DFT results

When the (100) facet of cobalt tellurite (CoTeO₃) (space group Pnma, #62) (d_slab = 12.0 Å) is calculated with r2SCAN (remark: not the ground state), the largest local spin magnetic moment μ_spin is 2.634 Bohr magnetons.
We ran HSE12s on the (10-10) surface of Ru3CuAl2 (space group P-3m1) (14.5 Å film) and found that its calculated E_gap is 0.00 eV.
We ran WC on ordered Cs₀.₄Na₀.₆Br (space group C2/m, #12) (remark: doubtful) and found that its orientationally averaged effective hole mass (harmonic average) is 1.545 m0.
We ran HLE16 on a free-standing 2D crystal of InGa₂Te₃ (space group Cm, #8) (number of layers: 1) and found that its IP is 6.43 eV.
We ran BEEF-vdW on the (010) surface of VNiSi (space group Pnma) (3.5 Å film) and found that its mean density of states in a window of roughly ±0.2 eV centred on EF is 0.836 states/eV per atom, its near-EF spin polarization is -3.16 % and its largest local spin magnetic moment μ_spin is 0.726 Bohr magnetons.
We ran LDA on a free-standing 2D crystal of HfTaSe (space group P4/nmm, #129) (2 monolayers) and found that its vacuum work function is 4.23 eV.
When a Sc₄OsCl₄(110) slab (space group C2/c, #15) (d_slab = 15.9 Å) is calculated with OFR2, the electron affinity (EA) is 2.62 eV.
When a LaPd₄In₂(101) slab (space group I4/mmm, #139) (d_slab = 4.4 Å) is calculated with OFR2, the mean density of states in a window of roughly ±0.2 eV centred on EF is 0.609 states/eV per atom.
When a neutral V-on-Pd antisite in Ti3VPdSi3 (space group Pm) (32-atom cell, from the pure elements) is calculated with LDA (remark: doubtful: it includes the strain energy of another functional's geometry), the energy of formation is 0.37 eV.
When a (100) film of BaAgCuSb2 (about 7 Å thick (on the ordered crystal's own axes), with Li for the outermost Cu) is calculated with HISS, the mean density of states in a window of roughly ±0.2 eV centred on EF is 0.337 states/eV per atom.
We ran LDA on the neutral Ba self-interstitial in BaInTeO₆ (space group P312, #149) (27-atom cell, chemical potentials of the pure elements) (remark: doubtful: it includes the strain energy of another functional's geometry) and found that its energy of formation is -7.53 eV.
We ran r2SCAN on a neutral vacancy on the Ge sublattice (next to 1 C) in Ge₄Si₃C₃ (space group Cm, #8) (30 atoms per supercell) (remark: doubtful: the moment doesn't fit the electron count, so bands are partly filled on this k-mesh) and found that its net spin magnetisation per cell is 0.667 Bohr magnetons and its largest local spin magnetic moment μ_spin is 0.308 Bohr magnetons.